Crystal, Symmetry, System, Theory, Remark, Result
clean Ru(0001) surface, -, "band of the Si-H stretch of SiH bonded to three Ru (one mode per cell) at the reacting site before the step Cl* + SiH3* → SiH3Cl (earlier: SiH3Cl dissociates at its bond to Cl), 1.0 nm² surface cell", r²SCAN+rVV10, such values missed their lab check in r2SCAN+rVV10, harmonic vibrational frequency 2205 cm^-1; 0→1 transition wavenumber (Morse oscillator estimate) 2125 cm^-1; harmonic frequency ω of the deuterated analog (D for H) 1588 cm^-1
amorphous In₂O₃, -, "In atom (bonded to 6 O at 2.15 to 2.38 Å) (the higher in coupling of 2 such), defect-free, melt-quenched sample 5", LAK on r²SCAN geometries, "such values missed their lab check, which had only other elements; a learned potential made the glass", ¹¹⁵In quadrupole coupling C_Q (eQV_zz/h) 161 MHz
(0001)-oriented β-Si₃N₄ with surface concentrations of 6.0 × 10¹⁴ NH₂/cm² and 6.0 × 10¹⁴ NH/cm², -, "C atom (in C6H18N3Si; bonded to 3 H and N; one of 6 alike) of the adsorbed product of the step N-H* + SiH(NMe2)3 → N-Si(NMe2)3* + H2, adsorbed at a surface density of 0.67 × 10¹⁴ per cm²", HSE06 ΔSCF on r²SCAN+rVV10 geometries, not checked against measurements; the product may have lower forms, C 1s binding energy shift with respect to C bound to 3 H and one N in gaseous tris(dimethylamino)silane -1.10 eV
surface reaction TaBr₅* + H* ⟶ TaBr₄* + HBr* over Si-terminated TaSi₂(10-12) with 13.8 nm⁻² of preadsorbed H, -, supercell area of 1.53 nm², harmonic transition-state theory on RPBE//rev-vdW-DF2, "it may split as it lands; the surface itself rearranges; the barrier may be too high, as the path starts above the reactants' lowest state; the layer rearranges into a higher form than its reference, and a lower one may exist; may be too fast, as any rise to the separated fragments isn't counted", log10 of the forward rate constant in site⁻¹ s⁻¹ at 200 °C and unit coverages -3.3; log10 of the forward rate constant in site⁻¹ s⁻¹ at 300 °C and unit coverages -0.4; log10 of the forward rate constant in site⁻¹ s⁻¹ at 400 °C and unit coverages 1.7
"bare Ge(100), with buckled dimers (p(2×2))", -, "band of the C-H stretch of CH3 bonded to N (the lower in wavenumber of 2 such; one mode per cell) at the reacting site after the step SiMe3(NMe2) → SiMe3* + NMe2*, 1.3 nm² cell", r²SCAN+rVV10, the product may have lower forms, harmonic vibrational frequency 2903 cm^-1; 0→1 transition wavenumber (Morse oscillator estimate) 2772 cm^-1; harmonic frequency ω of the deuterated analog (D for H) 2094 cm^-1
amorphous InGaZnO_x (In/Ga/Zn molar ratio 5/1/3), -, "Zn atom (bonded to 5 O; 3.99 Å from the defect) at an O vacancy holding one H (charge +1; as H on metal; the missing O was bonded to 2 In and 2 Zn; nearest metals Zn at 1.8 Å, In at 2.2 Å, In at 2.2 Å, Zn at 2.9 Å and Zn at 3.5 Å)", r2SCAN, such values missed their lab check; a learned potential made the glass, ⁶⁷Zn quadrupole coupling constant (C_Q) -15.7 MHz; asymmetry parameter of the nuclear quadrupole interaction 0.56
reaction ZrF* + H* → Zr* + HF* on Si-terminated ZrSi2(021) (axes c < a < b), -, -, RPBE//rev-vdW-DF2, "the saddle is only one stage's, and another may be higher; DFT didn't follow the whole path; the top lies below the separated reactants or products", activation energy E_a (reference: reactants adsorbed separately) 2.50 eV
amorphous InGaZnO_x (In/Ga/Zn molar ratio 1/3/2), -, "O atom (of a hydroxyl; neighbours Ga at 1.95 Å (which has 5 O), Ga at 1.99 Å (5 O); H at 0.974 Å; 0.97 Å from the defect) at interstitial H (charge +1; as a hydroxyl; nearest metals Ga at 2.5 Å, Ga at 2.5 Å, Ga at 3.3 Å, Zn at 3.4 Å and Ga at 3.5 Å), 1 eV line broadening, absolute energy scale set by the measured peak of ZnO", r²SCAN with half a core hole, such values missed their lab check; a learned potential made the glass, leading-edge position of the O K-edge XAS at σ_abs = 0.25 Mb 534.15 eV; centroid energy of the O K-edge absorption spectrum between 528 and 548 eV 540.17 eV; energy of the 1st of 2 peaks in the oxygen K-edge X-ray absorption spectrum 538.1 eV; hν at the 2nd of 2 O K-edge absorption maxima 544.6 eV
cubic KTaO₃, Pm-3m, "cleavage along the (100) plane, cubic perovskite, cut between planes 2.00 Å apart, K–O-terminated on one side and Ta–O-terminated on the other", r2SCAN, -, cleavage stress σ at an opening of 1.4 Å (unrelaxed) 12.7 GPa; cleavage stress σ at an opening of 1.9 Å (unrelaxed) 6.08 GPa; cleavage stress σ at an opening of 2.6 Å (unrelaxed) 2.24 GPa; cleavage stress σ at an opening of 3.6 Å (unrelaxed) 0.64 GPa
surface reaction RhO(ads) → Rh(ads) + O(ads) on Rh(100), -, -, RPBE//rev-vdW-DF2, -, "E_TS − E_IS, with the adsorbed reactant as initial state 0.26 eV"
amorphous InGaZnO_x (In/Ga/Zn molar ratio 1/4/1), -, "O atom (neighbours Ga at 1.85 Å (which has 4 O), Ga at 1.85 Å (4 O), Ga at 1.92 Å (5 O)), melt-quench model no. 1, without defects, 1 eV smearing, energy calibration from the experimental ZnO peak position", r²SCAN with half a core hole, not checked against measurements; a learned potential made the glass, oxygen K-shell absorption cross-section σ at the spectrum's only peak 1.40 Mb
"first Si-N cleavage intermediate (silicon nitride cluster model Si(NH₂)₂(OH)-NHSiH₃, etchant HF, aqueous)", -, "1 further explicit water, etchant at 1 mol/L, associative path; at this point: adduct", ωB97M-V/SMD//B3LYP-D4, -, Wiberg index of the scissile Si–N bond to the leaving group 0.75; net atomic charge of the silicon centre from intrinsic atomic orbitals 1.82 e; IAO charge on the leaving N -1.19 e; Wiberg bond index of the newly formed Si–F bond 0.48
gas-phase formation of SiH(OCH₃)₃ and CH₄ from SiH(CH₃)(OCH₃)₂ and CH₃OH by protonolysis, -, -, ωB97M-V//ωB97X-D3(BJ), -, Eckart tunnelling correction κ for the highest-energy TS at 100 °C 3.5; Eckart tunnelling correction κ for the highest-energy TS at 200 °C 2; Eckart tunnelling correction κ for the highest-energy TS at 300 °C 1.6; Eckart tunnelling correction κ for the highest-energy TS at 400 °C 1.4
rutile SnO₂, -, "Ni substitutional on Sn, M_tot = 3 μ_B at q = -1, M_tot = 2 μ_B at q = -2", r2SCAN, the spin is unsure; such values missed their lab check, "relaxation energy in charge state -1, from the equilibrium geometry of charge state -2 0.60 eV; S_HR in charge state -1, from the geometry of charge state -2 9.0; effective phonon frequency ħΩ for charge state -1 in the -1/-2 configuration coordinate diagram 59 meV; relaxation energy in charge state -2, from the equilibrium geometry of charge state -1 0.60 eV; S_HR in charge state -2, from the geometry of charge state -1 9.0; effective phonon frequency ħΩ for charge state -2 in the -1/-2 configuration coordinate diagram 59 meV"
aqueous reaction H3PO4 + Ga(OH)2(NHGaCl2(H2O))(H2O) → P(O)(OH)2(OGaCl2(H2O)) + Ga(OH)2(NH2)(H2O), -, "un-ionized molecules at 1 M in pure water, without explicit solvation", DLPNO-CCSD(T)/CBS//B3LYP-D4 plus ωB97M-V/SMD solvation, checked against only a few measurements, G(products) − G(reactants) at 25 °C -31.5 kJ mol⁻¹
aqueous H₂O₂/F⁻ oxidation of the Si-Ge bond in a SiH(OH)₂-GeH₃ cluster representing SiGe, -, "3 additional explicit water molecules, 1 M preassociated etchant, stepwise oxidation", ωB97M-V/SMD//B3LYP-D4, this method missed its lab check; ωB97M-V's barriers for Ge and SiGe are far above those from measured etch rates, Δ‡G at 25 °C (greatest increase from the reactants or any preceding local minimum) 51.0 kJ mol⁻¹; log10 of the pseudo-first-order Eyring rate constant per bond in s⁻¹ at 25 °C and 1 mol/L preassociated etchant 3.9